crystal & space group & case & method & result \\
\hline
Rb2CaH4 & I4/mmm & - & PET-MAD-S 1.6 (machine-learned potential) & lowest optical-branch frequency at the BZ center (negative for an imaginary mode) 61.99 cm⁻¹ \\
Mo6IrAu & Pm-3 & - & DFT-PBE & lowest optical-branch frequency at the BZ center (negative for an imaginary mode) 86.27 cm⁻¹ \\
NaLiNi2O4 & Imma & - & DFT-r2SCAN & net magnetic moment μ 0.25 μ_B/atom \\
intermetallic AgCu4NiSn2 & Amm2, orthorhombic & +0.5% (100) biaxial strain & DFT-PBE & density of states within about 0.2 eV of the Fermi energy 0.388 states/eV per atom \\